Computed values

LiNdBi (space group Pnma) by r2SCAN+rVV10 => atomic volume 25.5 Å3/atom
Pb<sub>7</sub>GeO<sub>16</sub> (space group Immm, #71) by r²SCAN => atomic volume 13.5 Å3/atom
Ge2Se3 (space group P21/c) by r²SCAN => atomic volume 27.2 Å3/atom
ordered Hf<sub>0.5</sub>Zr<sub>0.5</sub>S<sub>3</sub> (space group Pm, #6) by optB86b-vdW => atomic volume 20.5 Å3/atom
AuTl<sub>2</sub>Sn<sub>3</sub> (space group Cm, #8) by r²SCAN => atomic volume 28.0 Å3/atom
Pt5B2 (space group C2/c) by r²SCAN => atomic volume 13.4 Å3/atom
ZrTiZnN (space group P6<sub>3</sub>mc, #186) by r²SCAN => atomic volume 14.7 Å3/atom
FeSb<sub>2</sub>O<sub>6</sub> (space group P4<sub>2</sub>/mnm, #136) by HSE06 => atomic volume 11.4 Å3/atom